Calculated properties

Q: What does DFT-r2SCAN give for Ga3P2As (space group No. 44) (using the In3P2As cell parameters)?
A: The modulus of rigidity (Hill average) is 35.45 GPa, the VRH-averaged elastic modulus E is 67.99 GPa, the Poisson's ratio (Hill) is -0.041, the polycrystalline longitudinal sound velocity is 4.354 km s⁻¹, the aggregate shear-wave velocity VS is 3.139 km s⁻¹ and the ΘD (elastic) is 338.4 K.

Q: What does PET-OMat-S (machine-learned potential) give for SnNiCoSi (space group No. 99)?
A: The modulus of rigidity (Hill average) is 36.30 GPa, the VRH-averaged elastic modulus E is 99.87 GPa, the C11 is 162.1 GPa, the C12 is 148.8 GPa, the C13 is 112.0 GPa and the C33 is 149.8 GPa.

Q: What does PET-OMAD-S (machine-learned potential) give for GaAl6BAs8 (space group P-42m)?
A: The modulus of rigidity (Hill average) is 42.44 GPa, the VRH-averaged elastic modulus E is 106.5 GPa, the C11 is 111.8 GPa, the C12 is 54.69 GPa, the C13 is 51.29 GPa and the C33 is 111.7 GPa.

Task: estimate the PET-OMat-S (machine-learned potential) result for AlInTi4C2 (space group No. 187).
Answer: modulus of rigidity (Hill average) 97.97 GPa, VRH-averaged elastic modulus E 235.0 GPa, C11 278.9 GPa, C12 74.37 GPa, C13 50.93 GPa and C33 263.4 GPa

Q: What does PET-MAD-S 1.6 (machine-learned potential) give for K2PtCl6-type WRb2Cl6?
A: The modulus of rigidity (Hill average) is 5.70 GPa, the VRH-averaged elastic modulus E is 15.13 GPa, the C11 is 18.34 GPa, the C12 is 12.84 GPa, the C44 is 9.24 GPa and the Poisson's ratio (Hill) is 0.328.

Q: What does DFT (LDA) give for 2H-SiGe?
A: The modulus of rigidity (Hill average) is 58.21 GPa, the VRH-averaged elastic modulus E is 142.4 GPa and the energy difference ΔE with respect to the R-3m phase is 18.00 meV/atom.

Q: What does DFT (LDA) give for In3AlGa4As8 (space group No. 160) (remark: doubtful: the k-mesh, or the interpolation on it, may be too coarse)?
A: The modulus of rigidity (Hill average) is 31.70 GPa, the VRH-averaged elastic modulus E is 81.42 GPa, the C11 is 110.3 GPa, the C12 is 43.95 GPa, the C13 is 36.90 GPa and the C33 is 110.5 GPa.

When AgMg (Pm-3m) is measured, the C11 is 85.35 GPa (beta', single crystal, 200 K), the C12 is 56 GPa (B2, single crystal, 298 K) and the C44 is 48 GPa (B2, single crystal, 298 K).
Q: What does PET-OMat-S (machine-learned potential) give for B2 AgMg (space group No. 221)?
A: The modulus of rigidity (Hill average) is 28.21 GPa, the VRH-averaged elastic modulus E is 73.51 GPa, the C11 is 79.43 GPa, the C12 is 53.62 GPa, the C44 is 47.27 GPa and the Poisson's ratio (Hill) is 0.303.

Task: estimate the PET-OMat-S (machine-learned potential) result for VCo2Si6 (space group No. 164).
Answer: modulus of rigidity (Hill average) 58.12 GPa, VRH-averaged elastic modulus E 153.7 GPa, C11 200.1 GPa, C12 124.9 GPa, C13 102.4 GPa and C33 236.3 GPa

Task: estimate the MACE-MPA-0 (machine-learned potential) result for TaNSe (space group No. 14).
Answer: modulus of rigidity (Hill average) 61.23 GPa, VRH-averaged elastic modulus E 157.7 GPa, Poisson's ratio (Hill) 0.288, polycrystalline longitudinal sound velocity 4.487 km s⁻¹, aggregate shear-wave velocity VS 2.449 km s⁻¹ and ΘD (elastic) 330.8 K

Task: estimate the EAM (force field) result for Ni3Pd2PtFe2 (space group No. 25).
Answer: modulus of rigidity (Hill average) 51.72 GPa and VRH-averaged elastic modulus E 140.6 GPa

Q: What does MACE-MPA-0 (machine-learned potential) give for KLaZr2O6 (space group P4/mmm)?
A: The modulus of rigidity (Hill average) is 79.35 GPa, the VRH-averaged elastic modulus E is 205.0 GPa, the C11 is 291.8 GPa, the C12 is 82.65 GPa, the C13 is 99.60 GPa and the C33 is 334.2 GPa.